First-principles data

DFT-r2SCAN predicts that Sr18La2MgRu9O40 (space group C2/m) has a volume of 13.7 Å³ per atom.
r2SCAN+U gives MgV<sub>2</sub>O<sub>2</sub>F<sub>6</sub> (space group P1, triclinic) a shear modulus of 27.6 GPa, a Young's modulus of 66.4 GPa, a Poisson ratio of 0.20, a density of 3.04 g/cm³, a hydrostatic bulk modulus of 36.0 GPa and a universal anisotropy index of 1.2.